Simulation summary

With BLYP, we obtain for Ti2RuFeO6 (Cm) a DOS within ~0.2 eV of EF of 0.305 states/eV per atom, a spin polarization near EF of -74.04 % and a maximum spin magnetic moment on a single atom of 3.584 Bohr magnetons.